{"compound": "ZrO2:Zn (Pca2₁, 3.12% cation-site substitution, 1.56% of O sites vacant for charge balance)", "system": "Zr31ZnO63 SQS (one configuration), (001) film strained biaxially by -2%, collective polarization reversal with role reversal of polar and spacer layers", "method": "DFT-r2SCAN", "remark": "not checked against measurements", "polarization switching barrier [meV per formula unit]": 47.5, "energy of the switched state relative to the initial state, with the dopant sites unchanged [meV per formula unit]": 24.7, "switched charge density along c divided by two (P_s) [μC/cm²]": 54.9}
{"compound": "ZrO2:Be (Pca2₁, 3.12% cation-site substitution, 1.56% of O sites vacant for charge balance)", "system": "(111) film with ε_xx = ε_yy = 0% in the film plane, one Zr31BeO63 SQS supercell, all polar units switched together via the tetragonal phase", "method": "DFT (LDA)", "remark": "not checked against measurements", "polarization switching barrier [meV per formula unit]": 19.1, "energy of the switched state relative to the initial state, with the dopant sites unchanged [meV per formula unit]": 3.7, "switched charge density along c divided by two (P_s) [μC/cm²]": 51.5}